DFT results

r²SCAN+rVV10 gives Ba4TeSeI2 (P2/m) a zz component of the Te electric-field-gradient tensor in its principal axis system of -1.95 ×10²¹ V/m², a η of the EFG at Te of 0.97, a zz component of the Se electric-field-gradient tensor in its principal axis system of 1.26 ×10²¹ V/m² and a η of the EFG at Se of 0.94. r²SCAN+rVV10 gives Br6CeCsRb (P-31c) a zz component of the Cs electric-field-gradient tensor in its principal axis system of 4.64 ×10²¹ V/m², a η of the EFG at Cs of 0.00, a magnitude of e²qQ/h at the Cs site of 0.385 MHz, a position of the highest-frequency peak in the cesium NQR spectrum of 0.082 MHz, a zz component of the Rb electric-field-gradient tensor in its principal axis system of 1.85 ×10²¹ V/m² and a η of the EFG at Rb of 0.00. r²SCAN gives Li2Se6UZr2 (C2/m) a zz component of the Li electric-field-gradient tensor in its principal axis system of 0.02 ×10²¹ V/m², a zz component of the Zr electric-field-gradient tensor in its principal axis system of -1.88 ×10²¹ V/m², a η of the EFG at Zr of 0.44, a magnitude of e²qQ/h at the Zr site of 7.98 MHz and a position of the highest-frequency peak in the zirconium NQR spectrum of 2.31 MHz. r²SCAN gives HgMg2Pd3 (Cmmm) a zz component of the Mg electric-field-gradient tensor in its principal axis system of -0.81 ×10²¹ V/m², a η of the EFG at Mg of 0.36, a magnitude of e²qQ/h at the Mg site of 3.88 MHz and a position of the highest-frequency peak in the magnesium NQR spectrum of 1.14 MHz. r²SCAN+rVV10 gives C15H11N3O4S (P21) a zz component of the S electric-field-gradient tensor in its principal axis system of 4.05 ×10²¹ V/m², a η of the EFG at S of 0.13, a magnitude of e²qQ/h at the S site of 6.79 MHz and a position of the highest-frequency peak in the sulfur NQR spectrum of 3.41 MHz. r²SCAN predicts that AgCa4CuN2 (Amm2) has a zz component of the Cu electric-field-gradient tensor in its principal axis system of -2.78 ×10²¹ V/m², a η of the EFG at Cu of 0.96, a magnitude of e²qQ/h at the Cu site of 14.8 MHz, a position of the highest-frequency peak in the copper NQR spectrum of 8.45 MHz, a zz component of the Ag electric-field-gradient tensor in its principal axis system of 6.61 ×10²¹ V/m² and a η of the EFG at Ag of 0.67. r²SCAN predicts that Ca3Ga2Rh4 (C2/m) has a zz component of the Ga electric-field-gradient tensor in its principal axis system of 13.1 ×10²¹ V/m², a η of the EFG at Ga of 0.41, a magnitude of e²qQ/h at the Ga site of 54.3 MHz and a position of the highest-frequency peak in the gallium NQR spectrum of 27.9 MHz. r²SCAN gives GeNbPt2 (Pmma) a zz component of the Nb electric-field-gradient tensor in its principal axis system of -3.81 ×10²¹ V/m², a η of the EFG at Nb of 0.44, a magnitude of e²qQ/h at the Nb site of 29.5 MHz, a position of the highest-frequency peak in the niobium NQR spectrum of 4.84 MHz, a zz component of the Ge electric-field-gradient tensor in its principal axis system of -9.56 ×10²¹ V/m² and a η of the EFG at Ge of 0.24. r²SCAN gives ZrAl3-type MgPd3 a zz component of the Mg electric-field-gradient tensor in its principal axis system of 0.03 ×10²¹ V/m². r²SCAN+rVV10 gives InLi2Te4Tl (I-4) a zz component of the Tl electric-field-gradient tensor in its principal axis system of 0.26 ×10²¹ V/m², a η of the EFG at Tl of 0.00, a zz component of the In electric-field-gradient tensor in its principal axis system of 0.77 ×10²¹ V/m², a η of the EFG at In of 0.00, a magnitude of e²qQ/h at the In site of 14.5 MHz and a position of the highest-frequency peak in the indium NQR spectrum of 2.41 MHz. r²SCAN+U predicts that AgCrF6Sr (P21/c) has a zz component of the Cr electric-field-gradient tensor in its principal axis system of -0.44 ×10²¹ V/m², a η of the EFG at Cr of 0.81, a magnitude of e²qQ/h at the Cr site of 1.58 MHz and a position of the highest-frequency peak in the chromium NQR spectrum of 0.873 MHz. r²SCAN gives monoclinic F6KRb2Y a zz component of the Rb electric-field-gradient tensor in its principal axis system of -2.59 ×10²¹ V/m², a η of the EFG at Rb of 0.31, a magnitude of e²qQ/h at the Rb site of 8.36 MHz, a position of the highest-frequency peak in the rubidium NQR spectrum of 4.25 MHz, a zz component of the K electric-field-gradient tensor in its principal axis system of -0.61 ×10²¹ V/m² and a η of the EFG at K of 0.56. r²SCAN+U gives Bi2FeO6Sn (P21/c) a zz component of the Bi electric-field-gradient tensor in its principal axis system of 9.98 ×10²¹ V/m², a η of the EFG at Bi of 0.69, a magnitude of e²qQ/h at the Bi site of 102 MHz, a position of the highest-frequency peak in the bismuth NQR spectrum of 16.3 MHz, a zz component of the Fe electric-field-gradient tensor in its principal axis system of 15.4 ×10²¹ V/m² and a η of the EFG at Fe of 0.54. r²SCAN predicts that Al3HfSc12 (P4/mmm) has a zz component of the Hf electric-field-gradient tensor in its principal axis system of -4.98 ×10²¹ V/m², a η of the EFG at Hf of 0.00, a magnitude of e²qQ/h at the Hf site of 406 MHz and a position of the highest-frequency peak in the hafnium NQR spectrum of 86.9 MHz. r²SCAN predicts that F2O2PRb (Pnma) has a zz component of the O electric-field-gradient tensor in its principal axis system of 7.63 ×10²¹ V/m², a η of the EFG at O of 0.21, a magnitude of e²qQ/h at the O site of 4.72 MHz and a position of the highest-frequency peak in the oxygen NQR spectrum of 1.40 MHz. r²SCAN gives BaLiScSe3 (Cmcm) a zz component of the Li electric-field-gradient tensor in its principal axis system of -0.024 ×10²¹ V/m², a η of the EFG at Li of 0.01, a magnitude of e²qQ/h at the Li site of 0.024 MHz, a position of the highest-frequency peak in the lithium NQR spectrum of 0.012 MHz, a zz component of the Ba electric-field-gradient tensor in its principal axis system of 2.11 ×10²¹ V/m² and a η of the EFG at Ba of 0.32.